First-principles data

* the reaction MoOBr* → MoBr* + O* on Mo(111): harmonic transition-state theory on RPBE//rev-vdW-DF2 log10(k_1/s⁻¹), forward step, T = 200 °C 5.5, log10(k_1/s⁻¹), forward step, T = 300 °C 6.8, log10(k_1/s⁻¹), forward step, T = 400 °C 7.7, log10 of the reverse reaction rate per site in s⁻¹ at unit coverages and 300 °C 8.4
* C₂H₆* → C₂H₅* + H* on Ru(0001): harmonic transition-state theory on optB88-vdW//rev-vdW-DF2 (remark: the same calculation in rev-vdW-DF2 missed its lab check on barriers) log10(k_1/s⁻¹), forward step, T = 200 °C 6.1, log10(k_1/s⁻¹), forward step, T = 300 °C 7.2, log10(k_1/s⁻¹), forward step, T = 400 °C 8.0, log10 of the reverse reaction rate per site in s⁻¹ at unit coverages and 300 °C 6.6, reactive sticking coefficient at 300 °C (log10) -4.4
* the reaction CHCCCH2CHC* + O* → CHCCCHCHC* + OH* on Rh(211): harmonic transition-state theory on r2SCAN+rVV10//rev-vdW-DF2 (remark: the same calculation in rev-vdW-DF2 missed its lab check on barriers; the slab's lower magnetic state isn't used) common logarithm of the rate constant of the forward reaction in s⁻¹ per site, at 200 °C and unit coverages 0.8, common logarithm of the rate constant of the forward reaction in s⁻¹ per site, at 300 °C and unit coverages 2.9, common logarithm of the rate constant of the forward reaction in s⁻¹ per site, at 400 °C and unit coverages 4.4, log10 of the reverse reaction rate per site in s⁻¹ at unit coverages and 300 °C -0.5